DFT results

Q: What does r2SCAN+D3(BJ) give for TiGe<sub>2</sub>O<sub>6</sub> (space group P-31m, trigonal) (on the lattice of ZrGe2O6) (remark: without LO-TO splitting)?
A: The highest zone-center phonon is 677 cm-1.

Q: What does HSEsol give for Rb<sub>2</sub>Cu<sub>2</sub>HfS<sub>4</sub> (space group C222, orthorhombic) (+1.5% uniaxial strain along [001]) (remark: doubtful: the k-points may have missed a band edge, or a crossing of bands)?
A: The calculated band gap is 3.17 eV.